## PtSnO4 [Pnma]
r²SCAN+rVV10 results
formation energy: -1.27 eV per atom

## Cs8TaNbAs2S6 [P1]
HSE06+D3 results
formation energy: -1.18 eV per atom

## RbTi5O4Te2 [P4/mmm]
GGA-PBEsol results
formation energy: -2.08 eV per atom

## Ti3TaOs5Ge [P21/m]
r²SCAN results
formation energy: -0.57 eV per atom

## Ba2Y2Ni4Ir3 [C2/m]
r²SCAN results
formation energy: -0.35 eV per atom

## LiNiCuSn [F-43m]
r²SCAN+rVV10 results
formation energy: -0.18 eV per atom

## SrPr2Sc2O7 [Cmc21]
r²SCAN+rVV10 results
formation energy: -3.70 eV per atom

## Pb(CO3)2 [P21/c]
r²SCAN results
formation energy: -1.21 eV per atom

## Tl2TiO5 [Pbam]
HSE results
formation energy: -1.57 eV per atom

## K4Sc14Se21 [C2/m]
r²SCAN results
formation energy: -1.91 eV per atom

## Li2Sr2GaAlN4 [P-1]
r²SCAN results
formation energy: -0.90 eV per atom

## GaVO4 [I-4]
r²SCAN results
formation energy: -2.29 eV per atom

## TiCoAs [Pnma]
r²SCAN results
formation energy: -0.76 eV per atom

## KNaCa2Gd4Al2Ti2O16 [Cmm2]
r²SCAN results
formation energy: -3.34 eV per atom

## YAgHfTe4 [P2/m]
r²SCAN+rVV10 results
formation energy: -0.97 eV per atom

## Pd6Ge2S [P-62m]
r²SCAN+rVV10 results
formation energy: -0.40 eV per atom